Calculated properties

We ran LDA on r²SCAN+rVV10 geometries on a free-standing (100) film of 4 cation layers cut from polar orthorhombic (Pca21) Hf0.5Zr0.5O2 (polar axis c, Hf and Zr in alternate planes, with 2 H2O taken up on each face per 26 Å² cell) (remark: the same calculation in r2SCAN+rVV10 missed its lab check) and found that its γ_surf (mean of both faces, relative to the crystal and free H2O at 0 K) is -0.5 J m-2.
We ran RPBE//r²SCAN+rVV10 on the reaction GaCl3(g) + NH2* → NH(GaCl2)* + HCl(g) (exchange with a surface group; the two bonds swap partners) at a surface Al atom on H-precovered AlN(0001), reaction site excepted (H on three top atoms in four, a neighbouring Al bears H, 1.00 nm² cell) (remark: not checked against measurements; the surface rearranged as it relaxed) and found that its energy of reaction between isolated reactants and isolated products is 0.12 eV.
We ran LC-ωPBE on a C dangling bond (backed by three Si) near the interface of SiO2 on the polar faces of 4H-SiC (0.8 Å into the 4H-SiC from interface 2, the C face, (000-1), of 4H-SiC against SiO2, total charge 0, reaction: C• + H2S → C-SH + H) (remark: one path at one site in one model; the bonds that change differ from those named; the end is hardly a minimum; not checked against measurements) and found that its relative energy of the final state (zero: separated neutral dangling bond and H2S gas molecule) is 2.66 eV.
We ran LAK on r²SCAN geometries on an O atom (bonded to 1 In and 3 Zn at 1.96 to 2.17 Å) in amorphous In-Zn-O with In:Zn = 1:2 (defect-free, quenched sample 6) (remark: such values missed their lab check; a learned potential made the glass) and found that its C_Q (e²qQ/h) of ¹⁷O is -1.15 MHz.
When the gas-phase dissociative electron attachment e⁻ + VCpF → VCp + F⁻ is calculated with B2GP-PLYP-D3(BJ)//ωB97X-D3(BJ) (remark: not checked against measurements), the reaction threshold energy from thermochemistry at 0 K is 3.28 eV.
We ran r²SCAN+rVV10 on NiCp2 adsorbed on bare Rh(111) (coverage 1.01 per nm², intact) (remark: partly dissociated, with a bond stretched by over 18%) and found that its net Bader charge of the adsorbate is -0.29 e and its modulus of the adsorbate's Hirshfeld-projected spin magnetic moment is 0.85 Bohr magnetons.
When the reaction Al(OH)* + F* + H2O(g) → Al(OH)2* + HF(g) at a top Al atom (originally bonded to 5 F) on α-AlF3(01-12), 5c site (1.92 nm² cell) is calculated with ωB97M-V//r²SCAN+rVV10 (remark: not checked against measurements), the ΔE of ligand uptake is 0.19 eV.
We ran HSE06 on r²SCAN geometries on an In atom (bonded to 5 O; to 6 O without the defect; 2.39 Å from the defect) at an O vacancy (charge 0; the missing O was bonded to 4 In; nearest metals In at 1.4 Å, In at 2.0 Å, In at 2.4 Å, In at 2.5 Å and Zn at 3.3 Å) in amorphous In-Zn-O with In:Zn = 1:1 (remark: such values missed their lab check, which had only other elements; a learned potential made the glass) and found that its C_Q(¹¹⁵In) is -250 MHz.
We ran HSE06 (partly with r²SCAN force constants) + T-matrix and Boltzmann transport on arsenic at an interstitial site (As_i) in zincblende BP (charge +1, no free-carrier scattering, 1e20 defects/cm³) (remark: the same calculation in r2SCAN missed its lab check on dopants that give free carriers; from a small supercell, whose images affect the defect strongly) and found that its κ_L reduction at 300 K is 76 % and its additional thermal resistivity at 300 K is 6.0 m K/kW.
When a vanadium atom occupying a zinc lattice site in ordered Mg0.5Zn0.5Se (space group P-4m2, No. 115) (an ordered alloy) is calculated with DD-RSH-CAM (remark: less sure for a partly filled d or f shell; this method missed its lab check), the transition level ε(+/0) measured from the VBM is 1.61 eV and the donor ionization energy (+/0) is 2.15 eV.
We ran DFT (r2SCAN) on a Ga atom (bonded to 4 O; 2.99 Å from the defect) at interstitial H (charge +1; as a hydroxyl; nearest metals Ga at 2.4 Å, Zn at 2.5 Å, Ga at 3.0 Å, Ga at 3.1 Å and Ga at 3.2 Å) in amorphous Ga-Zn-O with Ga:Zn = 5:1 (remark: such values missed their lab check; a learned potential made the glass) and found that its C_Q(⁷¹Ga) is 21.5 MHz and its η_Q is 0.79.
When the reaction SiH3CH3* → CH3* + SiH3* on Si-terminated CoSi2(111) precovered with 5.4 CH3 per nm² (1.12 nm² cell) is calculated with RPBE//rev-vdW-DF2 (remark: the surface itself rearranges; it binds differently on the clean surface), the ΔE_TS relative to the clean surface (gas-phase reference for both) is 0.34 eV.
When the gas-phase ion-pair formation e⁻ + Ti(CH2tBu)Cl3 → Ti(CH2tBu)Cl2⁺ (rearranged) + Cl⁻ + e⁻ is calculated with r²SCAN-D4//ωB97X-D3(BJ) (remark: not checked against measurements), the reaction threshold energy from thermochemistry at 0 K is 7.63 eV.
When oxygen vacancy (V_O) in the vicinity of the Si4O5N2/Si(001) interface (4.7 Å into the amorphous Si4O5N2 from interface 1, total charge 0, reaction: among the atoms of Si-Si + HF, a step that breaks F-H and forms Si-H and Si-F) is calculated with DFT (r2SCAN) (remark: one path at one site in one model; a more direct path may be much lower; the start is hardly a minimum; may include a change elsewhere in the stack; the reactants have a lower arrangement; not checked against measurements), the energy barrier from the initial state to the transition state is 0.00 eV.
When In on Si's site next to Pt on Si's site in diamond cubic Si (space group Fd-3m) (charge 0, spin 1/2, about Cs symmetry, nucleus: Si with 1 Pt at 2.34 Å and 3 Si at 2.34 to 2.35 Å, with the most spin) is calculated with hybrid DFT (HSE06), the spin-up minus spin-down electron count in the atom's Voronoi cell is 0.209 electrons, the PAW-sphere s spin population of the atom is 0.009 electrons and the atomic p spin population ρ_p (PAW sphere) is 0.081 electrons.
We ran rev-vdW-DF2 on adsorbed CF3CHO on Ir(100) and found that its d_C–F of the adsorbed species is 1.35 Å.
When the recoil ejection of Ge from the surface of Ge(111) with a monolayer of H in on-top sites (one per top-layer Ge) (kick along the outward normal to the Ge atom, which has 4 Ge-Ge bonds to the surface and lies 2.34 Å below the highest atom, 1.25 nm² cell at 0 K) is calculated with r²SCAN molecular dynamics (remark: not checked against measurements), the estimated outward kinetic energy E_k retained by the germanium atom after ejection by a recoil of 11.12 eV is 0.50 eV.
When gaseous ZrCl3(OiPr) (name: trichloro(isopropoxo)zirconium) is calculated with binary-encounter-Bethe (BEB) theory on G0W0 levels//ωB97X-D3(BJ) (remark: not checked against measurements), the σ_ion (total, electron impact, 12 eV) is 0.153 Å², the σ_ion (total, electron impact, 15 eV) is 2.95 Å², the σ_ion (total, electron impact, 20 eV) is 8.69 Å², the σ_ion (total, electron impact, 30 eV) is 16.6 Å², the σ_ion (total, electron impact, 50 eV) is 23.0 Å² and the σ_ion (total, electron impact, 70 eV) is 24.3 Å².
When the etch step (*O)3SiBr + HCl(g) → (*O)2SiBrCl + *OH (HCl breaking the Si-O back bond) on hydroxylated α-cristobalite SiO2(101) (4.9 OH/nm², single silanols) (1.63 nm² cell) is calculated with RPBE//r²SCAN+rVV10 (remark: r2SCAN+rVV10 missed its lab check on barriers), the E_act (adsorbed reactants → TS) is 1.89 eV.
When Ag (space group Fm-3m, No. 225) (in tension along [100], other stresses relaxed) is calculated with DFT (r2SCAN) (remark: past the first instability in r2SCAN), the volume strain ε_V in tension at ε = 42.5% is 23.4 %.
When a silicon atom occupying a boron lattice site next to a silicon atom occupying a boron lattice site (SiB–SiB) in c-BN (charge +1, spin 1/2, about C2v symmetry) is calculated with DD-PBE0 on HSE06 geometries, the net unpaired spin on all boron atoms combined is 0.24 electrons, the net unpaired spin on all nitrogen atoms combined is 0.34 electrons and the net unpaired spin on all silicon atoms combined is 0.43 electrons.
When a lithium atom occupying an aluminum lattice site (LiAl) in ordered Ga0.75Al0.25P (space group P-43m, No. 215) (an ordered alloy) is calculated with r²SCAN with HSE06 band edges (remark: a further charge may be stable), the most positive stable charge is 4 e and the lowest thermodynamically stable charge state is -2 e.
When O-site N near the a-SiO2/a-InGaZnO4 interface (1.1 Å into the amorphous InGaZnO4 from interface 2) is calculated with TASK (remark: one site in one model; the glass itself may hold the carrier; the defect moves or rebonds away from this site; includes a wider rearrangement of the stack; an unsure charge correction; the same calculation in HSE06 missed its lab check), the (+5/+4) charge transition level above the VBM of amorphous InGaZnO4 is 0.61 eV.
When Sn on one N site 4.3 Å below the TiN(100) surface is calculated with r²SCAN+rVV10 on rescaled rev-vdW-DF2 geometries (remark: the same calculation in rev-vdW-DF2 missed its lab check on pure metals), the substitution energy (Sn taken from solid α-Sn, N returned to gaseous NH3 minus 3/2 H2) is 11.42 eV.
We ran ωB97M-V/SMD//B3LYP-D4 on the intermediate in the aqueous oxidation of the Si-Si bond of Si(SiH3)2F-SiH3 (a cluster model of silicon) by H2O2 with NH3 (3 further explicit waters, etchant at 1 mol/L, its parts already together, multistep oxidation; at this point: adduct) and found that its Wiberg bond index (WBI) for the Si-Si bond to the departing group is 0.94, its intrinsic atomic orbital partial charge on the central silicon atom is 0.60 e, its charge of the departing Si atom in the intrinsic atomic orbital basis is 0.36 e and its Wiberg bond order (WBO) of the new silicon–oxygen bond is 0.42.
We ran DFT (r2SCAN) on nickel vacancy migration in Ni2Al3 (space group P-3m1, No. 164) (self-diffusion, rich limits set by the pure elements or spontaneous vacancies, ignoring other compounds) (remark: this method missed its lab check; the whole cell distorts, so it may depend on the cell's size; diffusion in real samples may be far faster) and found that its activation energy of diffusion with equilibrium vacancies, Ni-rich is 4.71 eV and its activation energy of diffusion with equilibrium vacancies, Al-rich is 3.11 eV.
We ran rev-vdW-DF2 with HSE06 band edges on a copper atom occupying an aluminum lattice site (CuAl) in ordered In0.5Al0.5P (space group P-4m2, No. 115) (with the pure elements as reservoirs) (remark: not checked against measurements) and found that its formation energy (E_F = E_g/2) is 2.12 eV and its energetically most favorable charge state, Fermi level halfway between VBM and CBM is -2 e.
When gaseous Sn(CH3S)(CH3)3 is calculated with ωB97X-D3(BJ), the electric dipole moment is 2.20 D.
We ran r²SCAN+rVV10 on polar orthorhombic (Pca21) ZrO2 ((011) film at +1% biaxial strain, uniform polarization reversal through the tetragonal structure) (remark: not checked against measurements) and found that its polarization switching barrier is 44.1 meV per formula unit, its switched charge density along c divided by two (P_s) is 51.0 μC cm⁻² and its P_s along the film normal is 35.6 μC cm⁻².
We ran PBEsol ΔSCF on r²SCAN geometries on a zinc atom occupying a gallium lattice site next to a gallium-on-arsenic antisite (ZnGa–GaAs) in ZB GaAs (charge -1, atom: Ga with 3 Ga at 2.38 Å and 1 Zn at 3.07 Å, part of the defect) (remark: such values missed their lab check, which had only other elements; one k-point can split like atoms by about 0.3 eV; less sure, as charge may have moved towards the hole) and found that its ΔE_B(Ga 2p) relative to the perfect crystal is -0.98 eV.
When the gas-phase dissociation SeH(OSiMe3) → Se(OSiMe3) + H is calculated with CCSD(T)//ωB97X-D3(BJ) (remark: not checked against measurements), the D_0 is 2.98 eV.
When one N2 molecule in Al3O3N with an amorphous structure (at one cell's bottleneck, in a ring of 5 Al, 1 N and 4 O atoms, centred 0.92 Å from the nearest atom of the undisturbed glass, closest contact N to O 2.19 Å) is calculated with PBE0-D3(BJ) on r²SCAN+rVV10 geometries (remark: not checked against measurements; a learned potential made the glass; bonds of the glass change; for the intact gas, which may also react with the glass; the gas is partly an ion, which semilocal DFT favours; one of the path's saddles is unconfirmed, so the barrier may be too low), the percolation barrier for permeation through the glass, measured from the free gas is 4.30 eV and the diffusion barrier (highest point on the lowest-barrier path through the glass, relative to the lowest-energy site) is 2.67 eV.